Simulation summary

[r2SCAN+U] Mn4Li8O11 in No. 1: electron density of states mass = 16 m_e, effective density of conduction states at 300 K = 1.7e+21 per cm³, distance to the next conduction band of its spin = 0.01 eV, hole mass = 16 m_e, hole density of states mass = 11 m_e, effective density of valence states at 300 K = 9.7e+20 per cm³
[r2SCAN+U] NaMn6P7O24 in No. 11: electron density of states mass = 0.50 m_e, effective density of conduction states at 300 K = 9e+18 per cm³, distance to the next conduction band of its spin = 0.00 eV, hole mass = 4.6 m_e, hole density of states mass = 5.2 m_e, effective density of valence states at 300 K = 2.9e+20 per cm³
[r2SCAN+U] V2CrO6 in No. 5: electron density of states mass = 3.0 m_e, effective density of conduction states at 300 K = 1.3e+20 per cm³, distance to the next conduction band of its spin = 0.05 eV, distance to the conduction bottom of the other spin = 0.40 eV, hole mass = 8.8 m_e, hole density of states mass = 6.1 m_e
[r²SCAN] PuNp2Na3S6 in No. 12: electron density of states mass = 6.1 m_e, effective density of conduction states at 300 K = 3.8e+20 per cm³, distance to the next conduction band of its spin = 0.04 eV, distance to the conduction bottom of the other spin = 0.81 eV, hole mass = 1.9 m_e, hole density of states mass = 2.0 m_e
[r2SCAN+U] TiMn3P6Te2O24 in No. 146: electron density of states mass = 13 m_e, effective density of conduction states at 300 K = 1.2e+21 per cm³, distance to the next conduction band of its spin = 0.00 eV, distance to the conduction bottom of the other spin = 0.00 eV, hole mass = 13 m_e, hole density of states mass = 12 m_e
[r2SCAN+rVV10] In2KCs3Cl6 in No. 12: electron density of states mass = 0.68 m_e, effective density of conduction states at 300 K = 1.4e+19 per cm³, distance to the next conduction band = 1.03 eV, hole mass = 3.6 m_e, hole density of states mass = 5.1 m_e, effective density of valence states at 300 K = 2.9e+20 per cm³
[r²SCAN] AuLi5O4 in No. 12: electron density of states mass = 1.7 m_e, effective density of conduction states at 300 K = 5.5e+19 per cm³, distance to the next conduction band = 2.57 eV, hole mass = 2.8 m_e, hole density of states mass = 3.0 m_e, effective density of valence states at 300 K = 1.3e+20 per cm³
[r2SCAN+U] FrUI6 in C2: electron density of states mass = 11 m_e, effective density of conduction states at 300 K = 8.7e+20 per cm³, distance to the next conduction band of its spin = 0.01 eV, hole mass = 1.8 m_e, hole density of states mass = 1.8 m_e, effective density of valence states at 300 K = 6.3e+19 per cm³
[r2SCAN+rVV10] Nb3SI3Br3Cl in No. 156: electron density of states mass = 3.8 m_e, effective density of conduction states at 300 K = 1.8e+20 per cm³, distance to the next conduction band = 0.78 eV, hole mass = 6.8 m_e, hole density of states mass = 16 m_e, effective density of valence states at 300 K = 1.6e+21 per cm³
[r2SCAN+U+rVV10] MoNaCs2Br6 in No. 225: electron density of states mass = 0.85 m_e, effective density of conduction states at 300 K = 2e+19 per cm³, distance to the next conduction band of its spin = 0.28 eV, hole mass = 2.4 m_e, hole density of states mass = 3.3 m_e, effective density of valence states at 300 K = 1.5e+20 per cm³
[r²SCAN] BaZrGe3O9 in P-6c2: electron density of states mass = 0.49 m_e, effective density of conduction states at 300 K = 8.7e+18 per cm³, distance to the next conduction band = 1.16 eV, hole mass = 4.3 m_e, hole density of states mass = 8.6 m_e, effective density of valence states at 300 K = 6.3e+20 per cm³
[r2SCAN+rVV10] Cs2NaAsCl6 in Fm-3m: electron density of states mass = 1.5 m_e, effective density of conduction states at 300 K = 4.6e+19 per cm³, distance to the next conduction band = 0.86 eV, hole mass = 2.7 m_e, hole density of states mass = 8.7 m_e, effective density of valence states at 300 K = 6.5e+20 per cm³
[r2SCAN+rVV10] BiLa2As3 in No. 44: electron density of states mass = 0.49 m_e, effective density of conduction states at 300 K = 8.7e+18 per cm³, distance to the next conduction band = 0.67 eV, hole mass = 0.39 m_e, hole density of states mass = 0.53 m_e, effective density of valence states at 300 K = 9.6e+18 per cm³
[r2SCAN+U] FeOF in No. 14: electron density of states mass = 22 m_e, effective density of conduction states at 300 K = 2.6e+21 per cm³, distance to the next conduction band of its spin = 0.01 eV, hole mass = 3.6 m_e, hole density of states mass = 6.5 m_e, effective density of valence states at 300 K = 4.2e+20 per cm³
[r2SCAN+rVV10] C12H10BiCl3N2 in No. 2: electron density of states mass = 3.6 m_e, effective density of conduction states at 300 K = 1.7e+20 per cm³, distance to the next conduction band = 0.15 eV, hole mass = 5.9 m_e, hole density of states mass = 5.4 m_e, effective density of valence states at 300 K = 3.1e+20 per cm³
[r²SCAN] HfBaOS2 in No. 123: electron density of states mass = 0.47 m_e, effective density of conduction states at 300 K = 8e+18 per cm³, distance to the next conduction band = 1.29 eV, hole mass = 1.2 m_e, hole density of states mass = 1.8 m_e, effective density of valence states at 300 K = 6.1e+19 per cm³
[r2SCAN+rVV10] C8H2O3Cl2 in No. 15: electron density of states mass = 8.0 m_e, effective density of conduction states at 300 K = 5.7e+20 per cm³, distance to the next conduction band = 0.06 eV, hole mass = 5.4 m_e, hole density of states mass = 9.0 m_e, effective density of valence states at 300 K = 6.7e+20 per cm³
[r2SCAN+rVV10] CdN2H6F2 in No. 12: electron density of states mass = 0.47 m_e, effective density of conduction states at 300 K = 8e+18 per cm³, distance to the next conduction band = 3.41 eV, hole mass = 1.8 m_e, hole density of states mass = 3.5 m_e, effective density of valence states at 300 K = 1.6e+20 per cm³
[r2SCAN+rVV10] Pd3Cs2S4 in No. 194: electron density of states mass = 5.4 m_e, effective density of conduction states at 300 K = 3.1e+20 per cm³, distance to the next conduction band = 0.03 eV, hole mass = 11 m_e, hole density of states mass = 15 m_e, effective density of valence states at 300 K = 1.5e+21 per cm³
[r²SCAN] TiSr2O3F2 in No. 129: electron density of states mass = 2.2 m_e, effective density of conduction states at 300 K = 8.3e+19 per cm³, distance to the next conduction band = 0.00 eV, hole mass = 1.5 m_e, hole density of states mass = 3.1 m_e, effective density of valence states at 300 K = 1.4e+20 per cm³
[r²SCAN] Na2PbF6 in P42/mnm: electron density of states mass = 0.98 m_e, effective density of conduction states at 300 K = 2.4e+19 per cm³, distance to the next conduction band = 0.41 eV, hole mass = 8.3 m_e, hole density of states mass = 6.3 m_e, effective density of valence states at 300 K = 4e+20 per cm³
[r²SCAN] Nb2Sr4O9 in No. 15: electron density of states mass = 3.2 m_e, effective density of conduction states at 300 K = 1.4e+20 per cm³, distance to the next conduction band = 0.04 eV, hole mass = 17 m_e, hole density of states mass = 12 m_e, effective density of valence states at 300 K = 1e+21 per cm³
[r2SCAN+U+rVV10] PtMn2Br8 in No. 12: electron density of states mass = 9.5 m_e, effective density of conduction states at 300 K = 7.3e+20 per cm³, distance to the next conduction band of its spin = 0.00 eV, hole mass = 4.1 m_e, hole density of states mass = 6.1 m_e, effective density of valence states at 300 K = 3.7e+20 per cm³
[r²SCAN] ScBaF5 in No. 15: electron density of states mass = 14 m_e, effective density of conduction states at 300 K = 1.4e+21 per cm³, distance to the next conduction band = 0.00 eV, hole mass = 17 m_e, hole density of states mass = 22 m_e, effective density of valence states at 300 K = 2.5e+21 per cm³
[r2SCAN+rVV10] C19H16N2O in P-1: electron density of states mass = 8.2 m_e, effective density of conduction states at 300 K = 5.9e+20 per cm³, distance to the next conduction band = 0.00 eV, hole mass = 6.2 m_e, hole density of states mass = 7.4 m_e, effective density of valence states at 300 K = 5.1e+20 per cm³
[r²SCAN] Ti2La2O7 in No. 36: electron density of states mass = 2.2 m_e, effective density of conduction states at 300 K = 8.1e+19 per cm³, distance to the next conduction band = 0.03 eV, hole mass = 4.6 m_e, hole density of states mass = 9.0 m_e, effective density of valence states at 300 K = 6.7e+20 per cm³
[r2SCAN+rVV10] CaSb3O4Br3 in I4mm: electron density of states mass = 0.50 m_e, effective density of conduction states at 300 K = 8.8e+18 per cm³, distance to the next conduction band = 0.36 eV, hole mass = 1.7 m_e, hole density of states mass = 3.6 m_e, effective density of valence states at 300 K = 1.7e+20 per cm³
[r²SCAN] SrRuOsO6 in P312: electron density of states mass = 3.7 m_e, effective density of conduction states at 300 K = 1.8e+20 per cm³, distance to the next conduction band of its spin = 0.14 eV, distance to the conduction bottom of the other spin = 0.46 eV, hole mass = 0.89 m_e, hole density of states mass = 0.95 m_e
[r2SCAN+rVV10] GaNaBr3 in No. 11: electron density of states mass = 1.1 m_e, effective density of conduction states at 300 K = 2.8e+19 per cm³, distance to the next conduction band = 0.48 eV, hole mass = 3.5 m_e, hole density of states mass = 6.4 m_e, effective density of valence states at 300 K = 4e+20 per cm³
[r²SCAN] Rb3OsO6H2 in No. 11: electron density of states mass = 12 m_e, effective density of conduction states at 300 K = 1.1e+21 per cm³, distance to the next conduction band of its spin = 0.00 eV, distance to the conduction bottom of the other spin = 0.18 eV, hole mass = 13 m_e, hole density of states mass = 8.4 m_e
[r2SCAN+U] CoZnLa2O6 in No. 148: electron density of states mass = 2.9 m_e, effective density of conduction states at 300 K = 1.2e+20 per cm³, distance to the next conduction band of its spin = 0.28 eV, hole mass = 1.6 m_e, hole density of states mass = 7.5 m_e, effective density of valence states at 300 K = 5.2e+20 per cm³
[r²SCAN] GaAl3N4 in Pm: electron density of states mass = 0.29 m_e, effective density of conduction states at 300 K = 3.9e+18 per cm³, distance to the next conduction band = 1.95 eV, hole mass = 1.8 m_e, hole density of states mass = 3.1 m_e, effective density of valence states at 300 K = 1.4e+20 per cm³